Calculated properties

Crystal  Symmetry  Method  Remark  Total energy with respect to the P42/m structure [meV/atom]
PtSe  Fm3̄m  SCAN  doubtful: it includes the strain energy of another functional's geometry  335.9